According to RPBE on r²SCAN geometries, dissolved La in TaSi2 [P6222] (rich limits set by the pure elements or spontaneous vacancies, ignoring other compounds) (remark: the same calculation in r2SCAN missed its lab check) has a Ta-rich equilibrium activation enthalpy of diffusion via V_Si, with its most stable site as the zero of energy of 1.62 eV and an equilibrium activation energy for diffusion by the Si vacancy mechanism, relative to its most stable site (Si-rich limit) of 4.29 eV. At the PBEsol on r²SCAN geometries level, Sn solute in TiSi [No. 62] (rich limits from the elemental reference phases or the onset of spontaneous vacancy formation, neglecting secondary compound phases) (remark: the same calculation in r2SCAN missed its lab check) shows a Ti-rich equilibrium activation enthalpy of diffusion via V_Si, with its most stable site as the zero of energy of 4.22 eV and an equilibrium activation energy for diffusion by the Si vacancy mechanism, relative to its most stable site (Si-rich limit) of 5.93 eV. At the RPBE on r²SCAN geometries level, Au solute in NbSi2 [No. 180] (rich limits from the elemental reference phases or the onset of spontaneous vacancy formation, neglecting secondary compound phases) (remark: the same calculation in r2SCAN missed its lab check) shows a Nb-rich equilibrium activation enthalpy of diffusion via V_Si, with its most stable site as the zero of energy of 2.12 eV and an equilibrium activation energy for diffusion by the Si vacancy mechanism, relative to its most stable site (Si-rich limit) of 2.91 eV.